First-principles data

Formula; Space group; Theory; Crystallographic density D_x [g/cm^3]; Energy relative to competing phases [meV/atom]; Cohesive energy [eV per atom]; Electronic density of states at the Fermi level N(E_F) [per eV per atom]
Ag8CdAl2; C2/m, No. 12; DFT-r2SCAN; 9.10; 19; 2.88; 0.24